Computed values

DFT (r2SCAN) predicts that SiGe7 (Cm) (+2% biaxial strain in the (010) plane) has a longest distance from Ge to its first shell of neighbours of 2.512 Å and a strain normal to the (010) plane of -0.667 %.

DFT-PBEsol predicts that Ge3 N8 Si3 (C2) (+0.8% uniaxial strain along [001]) has a longest distance from Ge to its first shell of neighbours of 1.866 Å and a mean transverse strain of -0.286 %.

DFT (r2SCAN) gives Ge3 Si5 Ta2 W2 (Pm) (+3.6% uniaxial strain along [001]) a longest distance from Ge to its first shell of neighbours of 2.858 Å and a mean transverse strain of -0.430 %.

rev-vdW-DF2 predicts that Sn2Ge2Se3Te (Pm) (-1.5% biaxial strain in the (001) plane) has a longest distance from Ge to its first shell of neighbours of 2.831 Å and a strain normal to the (001) plane of 0.738 %.

DFT-PBEsol gives Ge4 Si6 W5 (Cm) (-1% biaxial strain in the (001) plane) a longest distance from Ge to its first shell of neighbours of 2.754 Å and a strain normal to the (001) plane of 0.399 %.

DFT-PBE gives Ge2 S1 Te1 (Pm) (+1.6% biaxial strain in the (001) plane) a longest distance from Ge to its first shell of neighbours of 2.557 Å and a strain normal to the (001) plane of -0.073 %.

DFT-PBEsol predicts that PtNiGe2 (Pmc21) (-2.4% uniaxial strain along [010]) has a longest distance from Ge to its first shell of neighbours of 2.918 Å and a mean transverse strain of 0.827 %.

DFT (r2SCAN) gives Ge2 Lu1 (Cmmm) (-2% biaxial strain in the (100) plane) a longest distance from Ge to its first shell of neighbours of 2.933 Å and a strain normal to the (100) plane of 1.211 %.

DFT-PBEsol predicts that Ge1 O8 Si1 Sn2 (P1) (+0.8% biaxial strain in the (010) plane) has a longest distance from Ge to its first shell of neighbours of 1.751 Å and a strain normal to the (010) plane of -0.560 %.

DFT-PBEsol predicts that ZrGeSi (C2/c) (-1.2% uniaxial strain along [001]) has a longest distance from Ge to its first shell of neighbours of 3.438 Å and a mean transverse strain of 0.246 %.

DFT-PBEsol gives NbSi3C2Ge2 (Amm2) a longest distance from Ge to its first shell of neighbours of 2.571 Å.

DFT-PBE predicts that Ge2 Ni1 Pd1 (Pmn2$_{1}$) (-2.4% biaxial strain in the (010) plane) has a longest distance from Ge to its first shell of neighbours of 2.934 Å and a strain normal to the (010) plane of 3.197 %.

DFT-PBEsol gives Ge1 O4 Si1 (P2$_{1}$) (-1.5% biaxial strain in the (001) plane) a longest distance from Ge to its first shell of neighbours of 1.756 Å and a strain normal to the (001) plane of 0.176 %.

DFT-PBEsol gives PdNi3Ge4 (Pm) (-2% uniaxial strain along [100]) a longest distance from Ge to its first shell of neighbours of 2.807 Å and a mean transverse strain of 0.773 %.

DFT-PBEsol gives Ge2 Ta1 Ti1 (Pmm2) (-2% biaxial strain in the (100) plane) a longest distance from Ge to its first shell of neighbours of 3.050 Å and a strain normal to the (100) plane of 3.129 %.

DFT-PBE predicts that Ni2Ge (Pnma) has a longest distance from Ge to its first shell of neighbours of 2.812 Å.

DFT-PBE predicts that Ge1 O6 Si2 (C222) (+2% uniaxial strain along [010]) has a longest distance from Ge to its first shell of neighbours of 1.747 Å and a mean transverse strain of -0.643 %.

DFT-PBE gives Ge1 N8 Si2 Sn3 (C2) (+1.6% uniaxial strain along [010]) a longest distance from Ge to its first shell of neighbours of 1.917 Å and a mean transverse strain of -0.663 %.

DFT-PBEsol gives GeSi2N4 (Imma) a longest distance from Ge to its first shell of neighbours of 1.978 Å.

DFT-PBE gives GST (Cm) (+1% uniaxial strain along [001]) a longest distance from Ge to its first shell of neighbours of 3.414 Å and a mean transverse strain of -0.165 %.

DFT-PBEsol predicts that Ge1 Ni2 Si1 (P2$_{1}$/m) (+1% biaxial strain in the (001) plane) has a longest distance from Ge to its first shell of neighbours of 2.800 Å and a strain normal to the (001) plane of -1.028 %.

DFT (r2SCAN) gives C1 Ge3 (C2/m) (+1% biaxial strain in the (010) plane) a longest distance from Ge to its first shell of neighbours of 2.159 Å and a strain normal to the (010) plane of -0.370 %.

DFT (r2SCAN) predicts that Ge1 O8 Si2 Zr1 (C2/m) (+1.6% biaxial strain in the (001) plane) has a longest distance from Ge to its first shell of neighbours of 1.945 Å and a strain normal to the (001) plane of -1.574 %.

DFT-PBE gives C7 Ge1 Si8 (Pm) (+1% biaxial strain in the (001) plane) a longest distance from Ge to its first shell of neighbours of 2.262 Å and a strain normal to the (001) plane of -0.291 %.